Calculated properties

When the reaction Rh(C2H4)2(acac)* + O* → Rh(CH3C(O)CHC(CH2)O)(C2H4)2* + OH* on Rh(100) (acac: acetylacetonate) is calculated with harmonic transition-state theory on rev-vdW-DF2 (remark: this method missed its lab check on barriers), the log10(k_f/s⁻¹) at 200 °C, per site at unit coverages is 3.6, the log10(k_f/s⁻¹) at 300 °C, per site at unit coverages is 5.1, the log10(k_f/s⁻¹) at 400 °C, per site at unit coverages is 6.2 and the log10 of the backward rate constant in site⁻¹ s⁻¹ at 300 °C and unit coverages is -0.6. When the reaction Ir(acac)(CO)2* + O* → Ir(CO)2* + CH3C(O)2CHC(CH3)O* on Ir(100) (acac: acetylacetonate) is calculated with harmonic transition-state theory on RPBE//rev-vdW-DF2 (remark: only an estimate, as no saddle converged), the log10(k_f/s⁻¹) at 200 °C, per site at unit coverages is 5.9, the log10(k_f/s⁻¹) at 300 °C, per site at unit coverages is 7.3, the log10(k_f/s⁻¹) at 400 °C, per site at unit coverages is 8.3 and the log10 of the backward rate constant in site⁻¹ s⁻¹ at 300 °C and unit coverages is 6.9.